Simulation summary

1. orthorhombic Ag2PbSe2Te (Cmc21): DFT-PBEsol (remark: without LO-TO splitting) highest optical phonon frequency at Γ 184 cm^-1